Computed values

[PBEsol] (001)-oriented B20 cobalt monosilicide surface (space group P2_13, cubic), 13.2 Å film: ⟨d_NN⟩ = 2.290 angstrom, extent of the slab's atomic coordinates along the surface normal = 11.68 angstrom, shortest interatomic distance = 2.264 angstrom
[PBE] (11-20)-oriented B2NP surface (space group R3m, rhombohedral), 5.8 Å film: ⟨d_NN⟩ = 1.578 angstrom, extent of the slab's atomic coordinates along the surface normal = 5.489 angstrom, shortest interatomic distance = 1.436 angstrom